Calculated properties

[hybrid DFT (HSE06)] cubic Y2O3 in Ia-3, Be migration by the vacancy mechanism, path: the lowest for long-range travel, on Y's site, paired with a vacancy of Y, charge -4 (remark: the pair may not be bound; a rival form or path lies close; not checked against measurements): migration volume (positive if pressure raises the barrier) = 3.3 Å³, slope of the migration barrier with tensile biaxial strain in the (001) plane (minimum over orientations) = -159 meV/%, slope of the migration barrier with tensile biaxial strain in the (001) plane (maximum over orientations) = 85 meV/%, slope of the migration barrier with tensile strain under uniaxial stress along [110] (minimum over orientations) = -108 meV/%, slope of the migration barrier with tensile strain under uniaxial stress along [110] (maximum over orientations) = 51 meV/%